RuAl [Pm-3m], interstitial Ar, under 1 bar of Ar, if no compound forms; PBEsol on rescaled r2SCAN geometries (remark: not checked against measurements; the small cell strains the interstitial, raising its energy); base-10 logarithm of the solid solubility of argon at 100 °C in atoms per matrix atom -158.4; base-10 logarithm of the solid solubility of argon at 400 °C in atoms per matrix atom -90.6; base-10 logarithm of the solid solubility of argon at 800 °C in atoms per matrix atom -59.1
AlN(0001), with three F for every four top Al atoms, etch step *AlF + *N + HF(g) + H2O(g) → *AlF-F + *N-H + H2O(g) (HF splitting its H-F bond over AlF and N, with H2O as the proton's relay), at a site with one N that starts bonded to Al at 1.91, Al at 1.93, Al at 1.94 and Al at 1.95 Å, 1.00 nm² cell; r2SCAN+rVV10 (remark: other bonds change too; the polar slab has an unscreened field; the saddle covers only a later part of the step); outward dipole moment of the cell at the TS relative to the unreacted surface 0.08 e Å